Calculated properties

compound; case; theory; remark; energy change on ligand uptake [eV]
bare a-HfO2; reaction Hf* + CH3COOH(g) → Hf(CH3COO)* + H* (on O) at a top Hf atom (originally bonded to 5 O), periodic surface cell, 1.19 nm² in area; HSE06-D3(BJ)//r2SCAN+rVV10; "not checked against measurements; one patch of a glass that a learned potential made"; -2.85
(01-12) InF3 surface; reaction In(acac)2* + F* + Hacac(g) → In(acac)3* + HF(g) at a top In atom (originally bonded to 6 F), periodic surface cell, 1.17 nm² in area; r2SCAN+rVV10; "not checked against measurements; a state may be metastable; crowded by its periodic images"; 0.86
(100) HfF4 surface; reaction HfI* + F* + HI(g) → HfI2* + HF(g) at a top Hf atom (originally bonded to 6 F), periodic surface cell, 1.52 nm² in area; rev-vdW-DF2//r2SCAN+rVV10; "not checked against measurements; a state may be metastable"; 0.59
bare (10-10) surface of wurtzite ZnO; reaction Zn* + CH3SH(g) → Zn(SCH3)* + H* (on O) at a top Zn atom (originally bonded to 3 O), periodic surface cell, 1.34 nm² in area; RPBE//r2SCAN+rVV10; not checked against measurements; -1.32
fivefold-coordinated site on the α-AlF3 (01-12) surface; reaction AlBr2* + F* + HBr(g) → AlBr3* + HF(g) at a top Al atom (originally bonded to 5 F), periodic surface cell, 1.92 nm² in area; ωB97M-V//r2SCAN+rVV10; "not checked against measurements; a state may be metastable"; 1.82
(001) SnF4 surface; reaction Sn(acac)2* + F* + Hacac(g) → Sn(acac)3* + HF(g) at a top Sn atom (originally bonded to 6 F), periodic surface cell, 1.65 nm² in area; rev-vdW-DF2//r2SCAN+rVV10; "not checked against measurements; a state may be metastable; crowded by its periodic images"; 0.78
bare bixbyite-type Y2O3(111); reaction Y* + Hacnac(g) → Y(acnac)* + H* (on O) (acnac = 4-iminopent-2-en-2-olate) at a top Y atom (originally bonded to 5 O), periodic surface cell, 1.94 nm² in area; r2SCAN+rVV10; "not checked against measurements; a state may be metastable"; -2.40
adsorbate-free hexagonal La2O3(0001) surface; reaction La* + Hacac(g) → La(acac)* + H* (on O) at a top La atom (originally bonded to 6 O), periodic surface cell, 1.20 nm² in area; rev-vdW-DF2//r2SCAN+rVV10; not checked against measurements; -1.58
amorphous Al2O3 surface with an F coverage of 7.2 nm⁻²; reaction Al* + TMEDA(g) → Al(TMEDA)* (TMEDA = tetramethylethylenediamine) at a top Al atom (originally bonded to 2 O and 2 F), periodic surface cell, 1.11 nm² in area; HSE06-D3(BJ)//r2SCAN+rVV10; "not checked against measurements; one patch of a glass that a learned potential made; the surface is metastable, as it has a lower form"; -2.01
MgCl2(10-14); reaction Mg* + CO(g) → Mg(CO)* at a top Mg atom (originally bonded to 5 Cl), 1.56 nm² cell; rev-vdW-DF2//r2SCAN+rVV10; not checked against measurements; -0.38
(10-10) LaCl3 surface; reaction La* + TMEDA(g) → La(TMEDA)* (TMEDA = tetramethylethylenediamine) at a top La atom (originally bonded to 8 Cl), periodic surface cell, 1.96 nm² in area; HSE06-D3(BJ)//r2SCAN+rVV10; "not checked against measurements; a state may be metastable"; -1.30
fluorinated m-HfO2(-111) with 18.3 F/nm²; reaction Hf(C2H5)2* + F* + Zn(C2H5)2(g) → Hf(C2H5)3* + ZnF(C2H5)(g) at a top Hf atom (originally bonded to already come out onto the surface, 6.3 Å from its site, and has 6 F), on a reconstructed surface, cell area 1.31 nm²; r2SCAN+rVV10; "not checked against measurements; the surface has many rebuilt forms, and lower ones may exist; the surface is metastable, as it has a lower form"; 1.29